Calculated properties

We ran r²SCAN + dilute-defect thermodynamics on cubic trimolybdenum silicide (Mo₃Si) [Pm-3n, cubic] (0.2 at.% Si-rich) (remark: this method missed its lab check on diffusion in compounds) and found that its apparent activation energy for diffusion by the Mo vacancy mechanism at 300 °C, including vacancy formation and migration is 2.96 eV, its apparent activation energy for diffusion by the Si vacancy mechanism at 300 °C, including vacancy formation and migration is 9.08 eV, its effective activation energy for diffusion via the Mo antisite-vacancy pair at 300 °C (formation + migration) is 12.32 eV, its effective activation energy for diffusion via the Si antisite-vacancy pair at 300 °C (formation + migration) is 3.04 eV, its Q_eff for diffusion via divacancies at 300 °C, E_f + Em is 8.08 eV and its effective activation energy for diffusion via the Mo interstitial at 300 °C (formation + migration) is 8.95 eV.

We ran r²SCAN+rVV10 on the etch step (*O)2Si(CH3)2 + HCl(g) → (*O)SiCl(CH3)2 + *OH (HCl breaking the Si-O back bond) on a-SiO₂ (4.1 Si-CH₃/nm²) (1.45 nm² slab cell, reaction at the Si with starting bonds of 1.64 and 1.65 Å to O and 1.84 and 1.85 Å to C, of which the 1.65 Å one is cleaved) (remark: may include the release of crowding strain; one patch of a glass that a learned potential made; one site of one small amorphous model) and found that its newly formed Si–Cl bond distance in the product state is 2.12 angstrom and its newly formed O–H bond distance in the product state is 0.96 angstrom.

We ran ωB97M-V/C-PCM//B3LYP-D4 with no outer waters and a literature proton hydration energy on the acid dissociation equilibrium [In(NH₂OH)(H₂O)₅]³⁺ ⇌ [In(NH₂OH)(OH)(H₂O)₄]²⁺ + H⁺ in water (ligand, in any protonation state: hydroxylamine) (remark: the same calculation in ωB97M-V/SMD missed its lab check) and found that its acid dissociation constant (pKa) at 25 °C is -8.5.

When an In atom (bonded to 5 O; 3.28 Å from the defect) at an O vacancy holding one H (charge +1; as H on metal; the missing O was bonded to 3 In and 1 Zn; nearest metals Zn at 2.0 Å, In at 2.1 Å, In at 2.2 Å, In at 2.7 Å and Zn at 2.8 Å) in amorphous InZnO_x (In/Zn = 1/3) is calculated with LAK on r²SCAN geometries (remark: such values missed their lab check, which had only other elements; a learned potential made the glass), the ¹¹⁵In quadrupolar coupling constant C_Q is 203 MHz.

We ran PBEsol on rescaled r²SCAN geometries on a free-standing 0.95 nm thick (100) film of cubic molybdenum (Mo) [Im-3m, cubic] (6 ML thick) and found that its g(EF), electronic density of states per atom at the Fermi level is 0.867 states/(eV atom).

When the (9 -1 1) surface of TiN [Fm-3m] (unreconstructed, vicinal to (100), second lowest-energy edge termination in PBEsol at midway chemical potentials, whose least coordinated atom is Ti with 3 neighbours, with 0.5 fewer N atoms per period than the crystal and its terraces would have) is calculated with GGA-PBEsol (remark: not checked against measurements), the surface energy (chemical potentials midway between the pure elements' limits) is 2.0 J/m2.

When the band of the C-H stretch of CH3 bonded to Ru and Si (the 3rd highest in wavenumber of 3 such; one mode per cell) at the reacting site before the step Cl* + SiMe3* → SiMe3Cl (earlier: SiMe3Cl dissociates at its bond to Cl) on bare ruthenium (0001) substrate (supercell cross-section 1.0 nm²) is calculated with GGA-PBEsol (remark: such values missed their lab check in r2SCAN+rVV10), the harmonic vibrational frequency is 2358 1/cm.

When P replacing Se (P_{Se}) in zinc-blende ZnSe is calculated with HSE (remark: not checked against measurements), the ZPL position for electron capture by a center of charge 0 is 2.00 eV, the E_rel (e⁻ capture at q = 0) is 0.33 eV, the average phonon energy for electron capture in charge state 0 is 28 meV, the Huang–Rhys factor S (lower bound, electron capture, q = 0) is 11.8, the classical activation energy for non-radiative electron capture by a centre of charge 0 is 2.11 eV and the PL band maximum ħω_max for radiative capture of a CBM electron in charge state 0 is 1.67 eV.